A self-localized electron in GaAlF6 [R-3, #148] was studied in r2SCAN, where its energy gain upon self-trapping equals 0.82 eV, its energy level below the conduction band minimum equals 3.32 eV, its energy cost of the lattice distortion equals 2.50 eV and its activation energy for hopping equals 0.73 eV.
A self-localized electron in orthorhombic LaGaO3 [Pnma, #62] was studied in r2SCAN (remark: no self-trapped carrier was found), where its energy gain upon self-trapping equals 0.00 eV.
Within r2SCAN, a self-trapped hole (STH) in Ti3O3N2 [Cm, #8] is found to have an energy gain upon self-trapping of 0.02 eV, a trap level above the valence band edge of 0.82 eV and an energy cost of the lattice distortion of 0.80 eV.
Within r2SCAN, a self-localized electron in RbZn(HSeO3)2Cl [P2/c, #13] is found to have an energy gain upon self-trapping of 1.85 eV, an energy level below the conduction band minimum of 4.30 eV, an energy cost of the lattice distortion of 2.45 eV and an activation energy for hopping of 1.20 eV.